r²SCAN+rVV10 predicts that trigonal Ti3SSe2Te3 (No. 156) (keeping the Hf3SSe2Te3 lattice) has a density of states within about 0.2 eV of the Fermi energy of 0.340 states/eV per atom.

DFT-r2SCAN gives hexagonal NiLa (No. 194) a density of states within about 0.2 eV of the Fermi energy of 0.914 states/eV per atom and an average v_F of 3.703 10⁵ m/s.

PBEsol+SOC predicts that Fe6BN2 (P-31m) (at 15 GPa) has a density of states within about 0.2 eV of the Fermi energy of 1.112 states/eV per atom, a maximum site-projected spin moment of 1.418 μB and a highest atom-resolved orbital moment m_L in absolute value of 0.018 μB.

BEEF-vdW gives tetragonal Ga5CoFe4 (No. 123) ((001) biaxial strain, ε_∥ = +2%, ε_⊥ = 0) a density of states within about 0.2 eV of the Fermi energy of 1.016 states/eV per atom, a spin polarisation near the Fermi level of -69.27 % and a maximum site-projected spin moment of 0.861 μB.

DFT-PBEsol gives tetragonal Cu2WTi3 (No. 123) a density of states within about 0.2 eV of the Fermi energy of 1.190 states/eV per atom, a Hill-averaged shear modulus G_H of 50.35 GPa, a Hill Young's modulus E_H of 136.4 GPa, a c11 of 213.7 GPa, a c12 of 142.1 GPa and a c13 of 133.6 GPa.

vdW-DF3-opt2 gives tetragonal Cd2SnS2Se (No. 107) a density of states within about 0.2 eV of the Fermi energy of 0.164 states/eV per atom.

MGGAC gives TaMoCo4Al2 (P4/mmm) a density of states within about 0.2 eV of the Fermi energy of 0.288 states/eV per atom, a spin polarisation near the Fermi level of 94.84 % and a maximum site-projected spin moment of 1.304 μB.

optB88-vdW gives monoclinic Mo2CoSi2 (No. 12) a density of states within about 0.2 eV of the Fermi energy of 0.688 states/eV per atom.

LAK predicts that rutile NbO2 has a density of states within about 0.2 eV of the Fermi energy of 0.441 states/eV per atom.

DFT (LDA) gives tetragonal Cr5V3 (No. 123) ((110) in-plane biaxial strain of +2%) a density of states within about 0.2 eV of the Fermi energy of 0.623 states/eV per atom.

DFT-r2SCAN predicts that hexagonal RuMoGe (No. 187) has a density of states within about 0.2 eV of the Fermi energy of 0.328 states/eV per atom, an average v_F of 5.674 10⁵ m/s, a Hill-averaged shear modulus G_H of 96.79 GPa, a Hill Young's modulus E_H of 257.3 GPa, a c11 of 435.3 GPa and a c12 of 273.2 GPa.

DFT-PBEsol predicts that tetragonal PbZnCu2S4 (No. 121) (remark: doubtful: it relaxed to a cell whose proportions differ from the given one's by over 8%) has a density of states within about 0.2 eV of the Fermi energy of 0.286 states/eV per atom.

BEEF-vdW predicts that tetragonal Ti2Fe2Rh2SiAl (No. 115) has a density of states within about 0.2 eV of the Fermi energy of 0.486 states/eV per atom, a spin polarisation near the Fermi level of 90.46 % and a maximum site-projected spin moment of 0.603 μB.

DFT-r2SCAN predicts that tetragonal Sn5GaMg4 (No. 123) (+2% uniaxial strain parallel to [110]) has a density of states within about 0.2 eV of the Fermi energy of 0.410 states/eV per atom, a ΔE vs. the undeformed cell of 0.826 meV per atom and a longitudinal stress in uniaxial tension (+) or compression (−) of 0.491 GPa.

DFT-PBEsol predicts that BaPbSe3 (I4/mcm) has a density of states within about 0.2 eV of the Fermi energy of 0.113 states/eV per atom.

DFT-PBEsol predicts that tetragonal Sn4CoFe4 (No. 87) has a density of states within about 0.2 eV of the Fermi energy of 0.881 states/eV per atom, a spin polarisation near the Fermi level of -36.95 % and a maximum site-projected spin moment of 2.052 μB.